crystal  space group  functional  result
MgGa2Ge2As2  R-3m  r²SCAN+rVV10  mass density 5.08 g/cm3; E_hull (compound itself excluded from the hull) 50 meV per atom; atomisation energy per atom 3.46 eV atom⁻¹; electronic density of states at the Fermi level N(E_F) 0.06 per eV per atom
MgCdZn2As4  P21  DFT-r2SCAN  mass density 5.54 g/cm3; E_hull (compound itself excluded from the hull) 76 meV per atom; atomisation energy per atom 2.41 eV atom⁻¹
RbAg2I3  Pmn21  r²SCAN+rVV10  mass density 4.85 g/cm3; E_hull (compound itself excluded from the hull) 63 meV per atom; atomisation energy per atom 2.62 eV atom⁻¹
Re4Os4Ge13  C2/c  DFT-r2SCAN  mass density 12.63 g/cm3; E_hull (compound itself excluded from the hull) 76 meV per atom; atomisation energy per atom 5.35 eV atom⁻¹
BaPr5P4  R-3m  r²SCAN+rVV10  mass density 5.05 g/cm3; E_hull (compound itself excluded from the hull) 41 meV per atom; electronic density of states at the Fermi level N(E_F) 0.51 per eV per atom
Cs5Ta2Nb3O10F10  I4/m  DFT-r2SCAN  mass density 5.19 g/cm3; E_hull (compound itself excluded from the hull) 10 meV per atom; atomisation energy per atom 5.70 eV atom⁻¹
Mg3BiSb5  I212121  r²SCAN+rVV10  mass density 5.30 g/cm3; E_hull (compound itself excluded from the hull) 62 meV per atom; atomisation energy per atom 2.66 eV atom⁻¹
MnSi4Te2  P-3m1  r²SCAN+rVV10  mass density 4.27 g/cm3; atomisation energy per atom 4.05 eV atom⁻¹; electronic density of states at the Fermi level N(E_F) 0.173 per eV per atom
stibioclaudetite (SbAsO3)  P21/c  r²SCAN+rVV10  mass density 5.12 g/cm3; E_hull (compound itself excluded from the hull) -15 meV per atom; atomisation energy per atom 4.27 eV atom⁻¹
Cs3CuO3  P21/c  r²SCAN+U  mass density 5.34 g/cm3; E_hull (compound itself excluded from the hull) 51 meV per atom
ordered InSe0.75S0.25  P63mc  r²SCAN+rVV10  mass density 5.27 g/cm3; E_hull (compound itself excluded from the hull) 8 meV per atom; atomisation energy per atom 3.38 eV atom⁻¹
Rb2Te2  P-62m  r²SCAN+rVV10  mass density 3.79 g/cm3; E_hull (compound itself excluded from the hull) 31 meV per atom; atomisation energy per atom 2.67 eV atom⁻¹
BaSrLa2O4  P4/mmm  DFT-r2SCAN  mass density 6.55 g/cm3; E_hull (compound itself excluded from the hull) 170 meV per atom; atomisation energy per atom 5.76 eV atom⁻¹; electronic density of states at the Fermi level N(E_F) 0.29 per eV per atom
Tl2TaNb2S6  R32  r²SCAN+rVV10  mass density 6.79 g/cm3; E_hull (compound itself excluded from the hull) -1 meV per atom; atomisation energy per atom 5.24 eV atom⁻¹; electronic density of states at the Fermi level N(E_F) 0.26 per eV per atom
FeO2  I41/amd  DFT-r2SCAN  mass density 4.36 g/cm3; E_hull (compound itself excluded from the hull) 168 meV per atom; atomisation energy per atom 4.70 eV atom⁻¹; electronic density of states at the Fermi level N(E_F) 0.02 per eV per atom
ZnInPS  R3m  DFT-r2SCAN  mass density 4.40 g/cm3; E_hull (compound itself excluded from the hull) 67 meV per atom; atomisation energy per atom 3.17 eV atom⁻¹